PBEsol run on TaVSe5 in P-1, #2 (remark: without LO-TO splitting) finished: highest Γ-point phonon frequency = 293 cm-1
rVV10 run on HgB2C8N8 in P-3m1 finished: conduction-band effective mass = 1.44 m_0
HSE06 run on Hf3TiCN3 in Pmmm, #47 finished: bulk modulus B_0 = 275 GPa
AM05 run on Y4Au3Zn in P4/mmm, #123 finished: average volume per atom = 22.2 A^3/atom
rVV10 run on ZrSn2S3Se3 in P3m1 finished: elastic modulus C13 = 14.68 GPa, elastic modulus C33 = 35.57 GPa, elastic modulus C44 = 7.69 GPa, isotropic Poisson ratio (VRH) = 0.273
PET-OMAD-S (machine-learned potential) run on ZnSbAs2 in Cm, #8 finished: lowest optical phonon frequency at Γ (imaginary shown as negative) = 51.92 cm-1
PET-OMAD-S (machine-learned potential) run on YZnIn5 in P4/mmm finished: elastic modulus C44 = 13.51 GPa, isotropic Poisson ratio (VRH) = 0.399, longitudinal sound speed in the polycrystalline material = 3.138 km/s, v_t (polycrystal) = 1.287 km/s, Debye characteristic temperature from elastic data = 151.2 K
HSE06 run on NbPt2 in Immm, #71 finished: mean density of states in a window of roughly ±0.4 eV centred on E_F = 0.449 states/eV per atom
r2SCAN run on CsTlIn2Cl4 in P2/m, #10 finished: D_calc = 4.170 g/cm^3, average nearest-neighbor distance = 3.230 Å, a = 8.002 Å, length of lattice vector b = 4.657 Å, lattice constant c = 8.043 Å, β (conventional cell) = 109.7 °
r2SCAN run on SC16 GaAs in Pa-3, +1% uniaxial strain along [001] finished: strain energy per atom = 0.733 meV per atom, uniaxial stress (tension positive) = 1.165 GPa
r2SCAN run on Cu2CdSiSSe3 in Cm, #8, uniaxial strain ∥ [100]: -0.8% finished: average volume per atom = 21.5 A^3/atom
PBEsol run on NaCuC2 in P4/mmm, #123, +1% (110) biaxial strain (remark: doubtful) finished: average high-frequency dielectric constant = 4.771, polarization-averaged long-wavelength refractive index = 2.184
PBEsol run on Pb2Zn3S3Se2 in R3m, #160, at the lattice parameters of Hg2Zn3S3Se2 finished: lowest optical phonon frequency at Γ (imaginary shown as negative) = -48.12 cm-1
r²SCAN+D3(BJ) run on LaFClI in R3m, #160, -1.5% (0001) biaxial strain finished: strain energy per atom = 5.185 meV per atom, mean in-plane stress (negative in compression) = -2.047 GPa
HSE06+D3 run on CaClAt in P4/nmm, #129 finished: average volume per atom = 29.7 A^3/atom
rVV10 run on ordered Hf0.5Zr0.5SSe in Cm, #8 (remark: without LO-TO splitting) finished: highest Γ-point phonon frequency = 293 cm-1